Compound  Space group  Functional  Result
YNiCu2Zn  Imm2  r²SCAN  average atomic basin volume of yttrium from Bader analysis 15.2 Å3; average atomic basin volume of nickel from Bader analysis 16.5 Å3; average atomic basin volume of copper from Bader analysis 15.9 Å3; average atomic basin volume of zinc from Bader analysis 14.9 Å3
LiCuNpS3  Cmcm  r²SCAN  average atomic basin volume of lithium from Bader analysis 4.6 Å3; average atomic basin volume of copper from Bader analysis 12.8 Å3; average atomic basin volume of neptunium from Bader analysis 18.7 Å3; average atomic basin volume of sulfur from Bader analysis 28.4 Å3